near-interface Si dangling bond backed by three N, Si3N4 on the polar faces of Al0.25Ga0.75N, 5.1 Å into amorphous Si3N4 from interface 2 (N face, (000-1), of Al0.25Ga0.75N) by HSE (remark: one site in one model; this method missed its lab check) -> +1/0 trap level above the Al0.25Ga0.75N valence band edge 1.84 eV, E_C − E_t (+1/0, Al0.25Ga0.75N) 1.88 eV, trap energy E_T − E_V for the +1/0 transition, with respect to the a-Si3N4 valence band 1.15 eV, depth of the (+1/0) defect level below the conduction band edge of amorphous Si3N4 3.29 eV
H_i near the Al2O3/Al0.25Ga0.75N(0001) interface, Ga-face (0001) Al0.25Ga0.75N/amorphous Al2O3 interface 1, 1.2 Å on the a-Al2O3 side, bonded to 1 O in charge state +1, to 1 Al in charge state -1 by TASK (remark: one site in one model; its depth differs with its charge; the same calculation in HSE06 missed its lab check) -> +1/-1 trap level above the Al0.25Ga0.75N valence band edge 2.89 eV